Q: What does RPBE give for a defect pair of a monovacancy and germanium on a lattice site in Pt (at the global minimum of its migration energy profile) (remark: the same calculation in PBEsol missed its lab check)?
A: The Ω_rel is -7.2 Å^3.